| compound | symmetry | method | result |
|---|---|---|---|
| V4W2Al3C3 | C2/c | r2SCAN | Vzz at the W nucleus 8.92 ×10²¹ V/m²; W quadrupolar asymmetry parameter ηQ 0.00 |
| C₈H₁₈Cl₂N₆O₄Pt | P1̄, No. 2 | r²SCAN+rVV10 | Vzz at the Cl nucleus 19.4 ×10²¹ V/m²; Cl quadrupolar asymmetry parameter ηQ 0.29; size of the Cl NMR quadrupolar coupling CQ 38.3 MHz; highest pure quadrupole resonance frequency of chlorine 19.4 MHz |
| ZrMnPt₆ | P4/mmm, No. 123 | r2SCAN | Vzz at the Zr nucleus -0.67 ×10²¹ V/m²; Zr quadrupolar asymmetry parameter ηQ 0.00; size of the Zr NMR quadrupolar coupling CQ 2.86 MHz; highest pure quadrupole resonance frequency of zirconium 0.859 MHz; Vzz at the Mn nucleus 0.47 ×10²¹ V/m²; Mn quadrupolar asymmetry parameter ηQ 0.00 |
| CsFeP₂O₇ (cesium iron pyrophosphate) | P2₁/c, No. 14 | r²SCAN+U | Vzz at the Cs nucleus -8.28 ×10²¹ V/m²; Cs quadrupolar asymmetry parameter ηQ 0.96; size of the Cs NMR quadrupolar coupling CQ 0.686 MHz; highest pure quadrupole resonance frequency of cesium 0.132 MHz; Vzz at the Fe nucleus -0.88 ×10²¹ V/m²; Fe quadrupolar asymmetry parameter ηQ 0.22 |